formula & symmetry & theory & result \\
\hline
monoclinic Ba$_6$P$_2$I$_3$Br & C2/m & r2SCAN+rVV10 & occupation n_5p per Ba atom 6.0; E$_F$-referenced center of mass of the occupied Ba 5p partial DOS -14.76 eV; occupation n_3p per P atom 5.0; E$_F$-referenced center of mass of the occupied P 3p partial DOS -2.30 eV; occupation n_5p per I atom 5.7; E$_F$-referenced center of mass of the occupied I 5p partial DOS -5.47 eV \\
cubic Ce$_4$Sb$_3$ & I-43d & r2SCAN+rVV10 & occupation n_5d per Ce atom 2.1; E$_F$-referenced center of mass of the occupied Ce 5d partial DOS -2.25 eV; occupation n_4f per Ce atom 1.2; E$_F$-referenced center of mass of the occupied Ce 4f partial DOS -0.59 eV; occupation n_5s per Sb atom 1.5; E$_F$-referenced center of mass of the occupied Sb 5s partial DOS -9.37 eV \\
monoclinic CH$_7$N$_7$O$_4$ & Pc & r2SCAN+rVV10 & a-axis hole effective mass 1.5 mₑ \\
rhombohedral Ni$_3$PtAl$_4$ & R3 & r²SCAN & Ni–Al nearest-neighbor distance 2.41 Å; Pt–Al nearest-neighbor distance 2.49 Å \\